1. K3CuCr2O8 in No. 164, in the K3NaCr2O8 lattice: PBE+U (remark: doubtful) electron band mass 3.87 m0
2. FeIrNi2 in No. 25, at p = 12 GPa: r²SCAN calculated bandgap 0.0 eV
3. Li5SbO5 in C2/m, +3% uniaxial strain along [001], other dimensions held: GLLB-SC calculated minimum direct band gap 5.879 eV
4. BaPbZr2O6 in Cm, -2.25% biaxial strain in the (100) plane, other dimensions held: HSE06@PBE calculated minimum direct band gap 5.221 eV
5. Cs2LiGaH4F2 in No. 12, uniaxial [001] strain of +1%: PBE+D4 electron band mass 0.60 m0
6. ZnO, 2D sheet, in-plane strain: +1.5%, biaxial: GGA-PBEsol CBM depth below vacuum 3.7 eV
7. Ge7Si5 in No. 156, ε_biax = -1.5% in the (10-10) plane: r²SCAN cell volume per atom 21 Å3/atom
8. Nb4AsP3 in No. 8: PET-OMAD-S (machine-learned potential) compression modulus 172 GPa
9. B2 TiZn in Pm-3m, started as CsCl type: GGA-PBE cell length a 3.145 Å, ρ 6.045 g/cc, average nearest-neighbor distance ⟨d_NN⟩ 2.724 Å, minimum nearest-neighbour distance for Zn 2.724 Å [lab value: a = 3.146 Å (B2 (CsCl type))]
10. Mg2CdZnO4 in P3m1, -2% biaxial strain in the (11-20) plane: GGA-PBE calculated bandgap 1.0 eV
11. MnCoNi2 in No. 47: BLYP magnetization M 1.5 Bohr magnetons per atom
12. 1T-HfSe2, ε_biax = +3% in the (0001) plane: PET-OMat-S+D3(BJ) (machine-learned potential) (remark: without LO-TO splitting) ω_max(Γ) 204 1/cm